Computed values

[r²SCAN] O4TaTb [C2/c, #15]: volume = 12.4 Å³/atom
[r²SCAN] CaCo2Si2 [I4/mmm]: volume = 14.7 Å³/atom